{"compound": "MnPdPtNi9", "space_group": "P4mm", "method": "MACE-MPA-0 (machine-learned potential)", "remark": "without LO-TO splitting", "ω_max(Γ) [cm⁻¹]": 240}